Calculated properties

We ran TASK on a missing O atom near the interface of noncrystalline Al2O3 with the β-Ga2O3(-201) surface (1.1 Å into the β-Ga2O3 from interface 1) (remark: one site in one model; shallow levels aren't counted) and found that its stable charge with the Fermi level at the VBM of β-Ga2O3 is 2 e and its stable charge with the Fermi level at the CBM of β-Ga2O3 is 0.00 e.